Al3In5O12 (space group Imm2) by HSEsol => average electron effective mass 0.27 m₀